Task: estimate the HSE06 on r2SCAN+rVV10 geometries result for P42/nmc-phase HfO2 whose cation sites are 6.25% Ba and whose O sites are 3.12% vacant, the vacancies compensating the dopant (εxx = εyy = 0% referred to the polar phase's (001) plane, this phase's own lowest-energy orientation, one SQS realization, Hf30Ba2O62) (remark: the same calculation in r2SCAN+rVV10 missed its lab check; the tetragonal cell is distorted, and is tetragonal only on average).
Answer: energy difference from the polar Pca2_1 film, E − E_film(Pca2_1) 14.9 meV per formula unit